Computed values

With rev-vdW-DF2, we obtain for ordered GeS₀.₅Se₀.₅ (P2₁/m) a ρ of 4.768 g/cm3 and a mean distance to the closest neighbouring atom of 2.493 Å. With DFT-PBEsol, we obtain for rock salt cesium fluoride (Fm3̄m) ((001) plane strained biaxially by +4.5%) a ρ of 4.465 g/cm3, a mean distance to the closest neighbouring atom of 2.913 Å, a shortest F–neighbor distance in the first coordination shell of 2.913 Å, a distance from fluorine to the furthest atom in its first coordination sphere of 3.114 Å and an ε_⊥ (normal to the (001) plane) of -2.204 %. In experiments on unstrained CsF (Fm-3m), the density is 4.65 g/cm³.